DFT results

[r2SCAN meta-GGA] H_i in a-SnO2, 156-atom model no. 5 (remark: a learned potential made the glass; not checked against measurements): mean relative energy of all O-site configurations vs. the lowest-energy structure found, charge +1 = 0.85 eV, σE over all O sites, q = +1 = 0.43 eV
[r2SCAN meta-GGA] H_i in a-In-Si-O (In:Si = 5:1), 155-atom model no. 4 (remark: a learned potential made the glass; not checked against measurements): mean relative energy of all O-site configurations vs. the lowest-energy structure found, charge +1 = 0.98 eV, σE over all O sites, q = +1 = 0.42 eV